1. gaseous NbBr4⁻, triplet, anion of: niobium tetrabromide: ωB97X-D3(BJ) centre-to-ligand Nb–Br distance 2.502 angstrom, smallest angle subtended at niobium by two bonded bromine atoms 109 deg, maximum bond angle θ(Br-Nb-Br) 110 deg
2. wurtzite Al0.75Sc0.25N with La on 8.33% of the cation sites, (0001) film at +3% biaxial strain, one quasi-random Al32Sc12La4N48 cell: DFT-LDA (remark: not checked against measurements) open-circuit LA velocity along c, vL^D 7.85 km s⁻¹
3. β-SiC, gallium-for-carbon substitution, defect charge -1, carrier-phonon scattering not included: PBEsol (partly with r2SCAN force constants) + T-matrix and Boltzmann transport (remark: the same calculation in r2SCAN missed its lab check on dopants that give free carriers; the defect's scattering is probably a little low; may not be converged in the phonon mesh; rough, as it's largely extrapolated to long waves) kL (300 K, defect conc. 1e21 cm⁻³) 72.5 W/m·K
4. bare Mo(110) surface, reaction Ru(dmpd)2 → C14H21Ru* + H* (by C-H scission; Ru(dmpd)2 = bis(2,4-dimethylpentadienyl)ruthenium), 10 Pa gas pressure, 1.12 nm² cell: transition-state theory on rev-vdW-DF2//r2SCAN+rVV10 (remark: this method missed its lab check on sticking probabilities; the adsorbed molecule has a nearly broken bond) log10(net TOF / s⁻¹) at 150 °C, without competing reactions 4.2, log10(net TOF / s⁻¹) at 250 °C, without competing reactions 4.1, log10(net TOF / s⁻¹) at 350 °C, without competing reactions 4.1, log10(net TOF / s⁻¹) at 450 °C, without competing reactions 4.1